DFT results

When a surface Rh atom (bonded to 9 Rh, and to Cl of the adsorbate; 0.1 Å above the adsorbate-free surface's top heavy atom; one of 6 alike) beside reacted Cl2 (split into 2 × Cl (on Rh)) on clean Rh(111) (coverage 1.01 per nm²) is calculated with r2SCAN ΔSCF on r2SCAN+rVV10 geometries (remark: other products may be lower), the core-level Rh 3d5/2 binding energy (from the Fermi level, calibrated to one measured line) is 306.87 eV, the core-level Rh 3d5/2 binding-energy shift (relative to the substrate's own line) is -0.35 eV, the initial-state part of the Rh 3d5/2 shift (relative to the substrate's own line) is -0.40 eV and the final-state (screening) part of the Rh 3d5/2 shift (relative to the substrate's own line) is 0.05 eV.
We ran optB88-vdW//r2SCAN+rVV10 on the reaction Ru(dmbd)(CO)3 → Ru(dmbd)(CO)3* (between the inhibitors; Ru(dmbd)(CO)3 = tricarbonyl(2,3-dimethylbutadiene)ruthenium) at a full inhibitor layer of butanal (bound by butanal → C4H7O* + ½ H2; 3.8 per nm²), less one molecule per cell, on clean Ru(0001) (1.57 nm² cell) (remark: not checked against measurements; the inhibitors move aside, over an unknown barrier; the top may be a constrained point on the way into the layer) and found that its transition-state energy (relative to the separated reactants) is 0.36 eV and its activation barrier (from the adsorbed state) is 1.06 eV.